Simulation summary

Formula & Case & Functional & Remark & Isotropic ²⁷Al hyperfine coupling a [MHz] & Axial ²⁷Al hyperfine coupling b (A∥ = a + 2b) [MHz] \\
\hline
aluminum nitride & strontium incorporated on the aluminum sublattice (Sr$_\text{Al}$), charge +1, spin 1, about Cs symmetry, nucleus: Al with 4 N at 1.87 to 1.90 Å, 4.5 Å from the atom with the most spin, mean of 2 alike & r2SCAN on HSE06 geometries & the isotropic part lacks core polarization & 2.76 & 0.94 \\